Pca2_1 HfO₂ (111) slab in vacuum (8 cation layers), c-axis polarization, 4 H₂O added to each side of the slab, in-plane cell area 45 Å² by r2SCAN+rVV10 (remark: not checked against measurements; includes the effect of the field from its faces' net charge) → surface excess energy per unit area relative to the parent crystal and gaseous H₂O at 0 K, averaged over both sides -0.028 J/m2, formation energy relative to monoclinic P21/c bulk and gas-phase H₂O at 0 K 39.9 meV per cation
T-phase (P42/nmc) ZrO₂ (100) film with 8 layers of metal ions and vacuum on both sides, 3.6 × 3.6 × 5.2 Å cell setting, bare surfaces, lateral lattice parameters relaxed, areas from the unrelaxed slab by HSE06 on r2SCAN+rVV10 geometries (remark: not checked against measurements; the film left that phase as it relaxed, and what it became depends on the search) → surface excess energy per unit area relative to the parent crystal, averaged over both sides 0.753 J/m2, relative energy ΔE referenced to monoclinic P21/c bulk 315.3 meV per cation, unsigned vacuum potential jump ΔV_vac between opposite faces 0.00 eV